{"compound": "O-site C with added H close to the a-Al2O3/a-InGa3Zn2O8 interface", "system": "in the amorphous InGa3Zn2O8, 1.0 Å away from interface 1", "method": "HSE06", "remark": "one site in one model; includes a wider rearrangement of the stack; an unsure charge correction; the passivant doesn't stay bonded at the defect; its depth differs with its charge; not checked against measurements", "binding energy (positive if bound) relative to interstitial H 5.5 Å into the amorphous InGa3Zn2O8 (Fermi level at the VBM of amorphous InGa3Zn2O8) [eV]": 0.06, "binding energy (positive if bound) relative to interstitial H 5.5 Å into the amorphous InGa3Zn2O8 (Fermi level at mid-gap of amorphous InGa3Zn2O8) [eV]": 0.06, "binding energy (positive if bound) relative to interstitial H 5.5 Å into the amorphous InGa3Zn2O8 (Fermi level at the CBM of amorphous InGa3Zn2O8) [eV]": 0.06}